First-principles data

Formula; Symmetry; System; Theory; Remark; Result
MnFeS2; P-4m2; -; rVV10; doubtful; bulk elastic modulus 32 GPa
AlGa7S2Se6; P3m1, #156; sulfur-site bismuth (next to 3 Ga), 1 out of 6; PBEsol+D3; doubtful: it includes the strain energy of another functional's geometry; ΔE_sub 2.35 eV
BaMg2Sb2; I4/mmm, #139; neutral antimony vacancy, calculated in a cell of 45 atoms; DFT-LDA; doubtful; "net spin magnetization integrated over the cell 0.102 μ_B; highest spin magnetic moment among all atomic sites 0.002 μ_B"
Hf2NbS3Te3; P3m1; Sb substituting for Te (site 2 of 3), 1 in 12; HSE06+D3(BJ); -; density of states within about 0.4 eV of the Fermi energy 0.365 states/eV per atom